Simulation summary

Calculations on the (Ti_Hf + F_O) complex in ordered Hf0.5Zr0.5O2 [Pc] (polar orthorhombic phase, Hf and Zr in alternate (001) planes, charge +2, spin 1/2, on the O site with 1 Hf and 2 Zr at a mean 2.11 Å, about C1 symmetry, nucleus: Hf with 7 O at 2.11 to 2.22 Å, 2.16 Å from the atom with the most spin) with HSE yield a spin-up minus spin-down electron count in the atom's Voronoi cell of -0.007 electrons, an atomic p spin population ρp (PAW sphere) of -0.001 electrons and a d-projected spin magnetization within the atom's PAW sphere of -0.006 electrons.
With DD-PBE0 on HSE06 geometries, we obtain for a Cr_Ga center in gallium(III) arsenide (charge 0, spin 3/2, about C3v symmetry, nucleus: Ga with 4 As at 2.44 to 2.45 Å, 4.1 Å from the atom with the most spin, mean of 3 alike) a spin-up minus spin-down electron count in the atom's Voronoi cell of 0.019 electrons.
Calculations on the (Ta_Hf + Sc_Hf) complex in o-hafnia [Pca2_1] (charge -1, spin 1/2, about C1 symmetry, nucleus: Ta with 7 O at 1.98 to 2.33 Å, part of the defect and with the most spin) with PBEsol on HSE06 geometries (remark: the electron may be partly the host's own) yield a spin-up minus spin-down electron count in the atom's Voronoi cell of 0.603 electrons.
Calculations on Bi on Si's site next to Te on Si's site in diamond cubic Si [Fd-3m] (charge 0, spin 1/2, about C3v symmetry, nucleus: Si with 4 Si at 2.36 Å, 4.48 Å from the atom with the most spin, mean of 3 alike, the lower in isotropic coupling's size of 2 such) with r2SCAN on HSE06 geometries (remark: probably depends on the cell's size) yield a spin-up minus spin-down electron count in the atom's Voronoi cell of 0.002 electrons.
Calculations on La on Al's site next to Y on Al's site in alpha-Al2O3 [R-3c] (charge +2, spin 1, about C1 symmetry, nucleus: Y with 9 O at 2.03 to 2.83 Å, part of the defect, 6.12 Å from the atom with the most spin) with HSE yield a spin-up minus spin-down electron count in the atom's Voronoi cell of -0.007 electrons, a net s-electron spin within the atom's projector augmented-wave sphere of -0.001 electrons, an atomic p spin population ρp (PAW sphere) of -0.003 electrons, a d-projected spin magnetization within the atom's PAW sphere of -0.009 electrons and a f-projected spin magnetization within the atom's PAW sphere of 0.001 electrons.
Calculations on the (Va_O + N_O) complex in hexagonal lanthana [P-3m1] (charge 0, spin 1/2, on the O site with 6 La at a mean 2.73 Å and the O site with 4 La at a mean 2.39 Å, about Cs symmetry, nucleus: La with 7 O at 2.35 to 2.75 Å, 3.82 Å from the atom with the most spin, mean of 2 alike) with HSE yield a spin-up minus spin-down electron count in the atom's Voronoi cell of 0.001 electrons.
Calculations on the (H_i + Ge_Y) complex in C-type yttria (charge -1, spin 1/2, on the Y site with 6 O at a mean 2.28 Å, about C1 symmetry, nucleus: Y with 6 O at 2.13 to 2.37 Å, 3.42 Å from the atom with the most spin) with DD-PBE0 on HSE06 geometries (remark: this charge is never the stable one) yield a spin-up minus spin-down electron count in the atom's Voronoi cell of 0.038 electrons.
With PBEsol on HSE06 geometries, we obtain for Ti on Si's site next to interstitial H in 4H-SiC [P63mc] (4H polytype, charge 0, spin 1/2, on the quasi-cubic site of Si, about Cs symmetry, nucleus: Si with 4 C at 1.84 to 1.93 Å, 2.83 Å from the atom with the most spin) (remark: this charge is never the stable one) a spin-up minus spin-down electron count in the atom's Voronoi cell of 0.020 electrons.